Simulation summary

Task: estimate the r2SCAN+rVV10 result for a Cl atom (in Cl4Mo; bonded to Mo, and to 2 Cu of the surface; one of 2 alike) of the adsorbed product of the step MoCl5 → MoCl4* + Cl* on bare Cu(110) (coverage 0.93 per nm²) (remark: the product may have lower forms).
Answer: bond length Cl-Mo 2.50 Å, shortest bond length Cl-Cu (to the surface) 2.28 Å, longest bond length Cl-Cu (to the surface) 2.45 Å and height above the adsorbate-free surface's top heavy atom 2.0 Å

Task: estimate the r2SCAN+rVV10 result for a Cl atom (bonded to Mo, and to 2 Rh of the surface; one of 2 alike) of intact adsorbed MoOCl4 on uncovered (111) face of rhodium (adsorbed at an areal density of 1.01/nm²) (remark: at best metastable, as a reacted form is lower).
Answer: bond length Cl-Mo 2.45 Å, bond length Cl-Rh (to the surface) 2.47 Å and height above the adsorbate-free surface's top heavy atom 2.1 Å

Task: estimate the r2SCAN+rVV10 result for a Cl atom (bonded to Mo; one of 2 alike) of intact adsorbed MoO2Cl2 on bare zinc-blende ZnS(110) (adsorbed at an areal density of 0.82/nm²).
Answer: bond length Cl-Mo 2.31 Å and height above the adsorbate-free surface's top heavy atom 3.0 Å

Task: estimate the r2SCAN+rVV10 result for a Cl atom (in Cl2MoO; bonded to Mo) of reacted MoOCl4 (split into Cl2MoO (on Co and Si), Cl (on Si) and Cl (on Co and Si)) on bare CoSi2(111), ending in a Si-Co-Si trilayer (coverage 0.91 per nm²) (remark: other products may be lower).
Answer: bond length Cl-Mo 2.29 Å and height above the adsorbate-free surface's top heavy atom 3.2 Å

Task: estimate the r2SCAN+rVV10 result for a Cl atom (in Cl4MoO; bonded to Mo, and to Ta of the surface; one of 3 alike) of reacted MoOCl4 (split into Cl4Mo (on N and Ta) and O (on Ta)) on bare cubic TaN(100), distorted (coverage 0.65 per nm²) (remark: the thin slab distorts; the surface is metastable, as it has a lower form; other products may be lower).
Answer: bond length Cl-Mo 2.47 Å, bond length Cl-Ta (to the surface) 2.40 Å and height above the adsorbate-free surface's top heavy atom 1.9 Å